Computed values

We ran r2SCAN on Hf solute at the bcc Mo Σ5 (001) twist grain boundary (solute coverage of one atom per 0.99 nm²) (remark: only its sign was checked against measurements) and found that its Rice-Wang change in the work of separation per solute atom (negative if embrittling) (solute at its most stable site on either fracture surface) is -0.33 eV and its change in the work of separation per area (solute at its most stable site on either fracture surface) is -0.05 J/m².